MnP-type IrSi | RPBE (remark: not checked against measurements; the lattice has imaginary phonons at 295 K in one or more functionals) | Sharvin conductance per unit area through the (111) plane: 0.587 ×10¹⁵ S/m² | orientation-averaged ballistic conductance per unit area: 0.458 ×10¹⁵ S/m²
Si(001)-2×1, otherwise covered with H, at −1.5% in-plane strain, reaction Cl* + H* → HCl(g) (recombinative desorption; both atoms leave one Si atom) with both atoms from the first of two neighbouring top atoms that aren't dimerised (SiH-Cl and SiH-H), surface supercell of 2.29 nm² | RPBE//r2SCAN+rVV10 (remark: r2SCAN+rVV10 missed its lab check on barriers) | energy barrier: 2.27 eV | activation energy of the reverse reaction starting from the adsorbed products: 0.52 eV
monoclinic indium gallium zinc oxide (InGaZnO4) in P2/m, #10, lithium substitutional on zinc, cation-ordered structure, total magnetic moment 1 μB for q = 0 and 0 μB for q = -1 | DD-r2SCAN (remark: such values missed their lab check) | vertical emission energy for recombination of a conduction band electron with the defect in charge state 0: 1.29 eV | vertical optical transition energy for hole ionization at q = 0: 2.79 eV
pristine α-Al2O3(0001), surface Al atom (bonded to 3 O, and to N of the adsorbate; 0.3 Å above the adsorbate-free surface's top heavy atom) beside intact adsorbed HNMe2, adsorbed at an areal density of 0.73/nm² | HSE06 ΔSCF on r2SCAN+rVV10 geometries (remark: its calibration, in a metal, may not carry over) | Al 2p3/2 binding energy (referenced to the vacuum level of the adsorbate-free surface, calibrated to one measured line): 78.12 eV
an As dangling bond (backed by two Ga and one As) near the interface of Al2O3 on As-terminated GaAs(001), 1.6 Å into the GaAs from interface 2, the lower As-terminated (001) face of GaAs against Al2O3, total charge 0, reaction: As• + H2 → As-H + H | HISS (remark: one path at one site in one model; the bonds that change differ from those named; the released atom ends up bonded, not free; not checked against measurements) | barrier height for the reverse reaction: 0.50 eV
Al(N(CH3)2)Cl2 on the Al-terminated γ-TiAl(110) surface | detailed balance with unit sticking on r2SCAN+rVV10//rev-vdW-DF2 (remark: the same calculation in rev-vdW-DF2 missed its lab check on binding energies; the slab's lower magnetic state isn't used) | log10 of the thermal desorption rate constant k_des in s⁻¹ at 200 °C: -8.8 | log10 of the thermal desorption rate constant k_des in s⁻¹ at 300 °C: -4.1 | log10 of the thermal desorption rate constant k_des in s⁻¹ at 400 °C: -0.9
amorphous SiO2 with 4.1 OH per nm², reaction O-H* + Si2H6 → O-SiH2(SiH3)* + H2, 1.45 nm² cell | r2SCAN+rVV10 (remark: one patch of a glass that a learned potential made; the slab has a lower form) | H-H separation at the saddle point (bond formed in the reaction): 1.04 angstrom | Si–O separation at the saddle point for the bond that forms: 1.82 angstrom | dTS(O–H) of the bond cleaved in the reaction: 1.17 angstrom | dTS(Si–H) of the bond cleaved in the reaction: 1.73 angstrom | lower bound on the magnitude of the imaginary vibrational frequency at the transition state: 955 1/cm | ΔZPE‡ relative to the separated reactants: -0.09 eV
β-Si3N4(0001) with 6.0 OH and 6.0 NH per nm², reaction O-H* + HfCpCl3 → O-Hf(C5H5)Cl2* + HCl (HfCpCl3 = trichloro(cyclopentadienyl)hafnium), 1.50 nm² cell | ωB97M-V//r2SCAN+rVV10 (remark: not checked against measurements; the gaseous product is hardly bound there; the slab has a lower form) | ΔEr for forming the adsorbed products from the non-interacting reactants: -0.25 eV